DFT results

We ran optB88-vdW on H_O in AgNCO (space group P2_1/m) (1 in 8) and found that its net spin magnetization integrated over the cell is 1 μB and its maximum spin magnetic moment on a single atom is 0.404 μB.
We ran DFT-PBEsol on Mg substituting for Zn in Ti2TaZn6 (space group P6/mmm) (1 in 18) and found that its substitutional energy is 0.96 eV.